Calculations on the initial uptake of bis(2,4-dimethylpentadienyl)ruthenium with no inhibitor on bare Ru(0001) versus amorphous SiO2 with 4.1 OH per nm² (precursor at 10 Pa) with transition-state theory on optB88-vdW//r²SCAN+rVV10 (no better than guessing on published processes) (remark: r2SCAN+rVV10 missed its lab check on sticking probabilities; first steps on ideal surfaces, not a film's selectivity; one patch of a glass that a learned potential made; the limits are for a further step that takes 1 s or no time; the slab has a lower form; this approach missed its lab check on selectivity; uptake on Ru(0001) may be too high; uptake on SiO2 is rough) yield a lower limit of log10 of the uptake rate on Ru(0001) over that on SiO2 (150 °C) of 0.0 and a upper limit of log10 of the uptake rate on Ru(0001) over that on SiO2 (150 °C) of 6.0.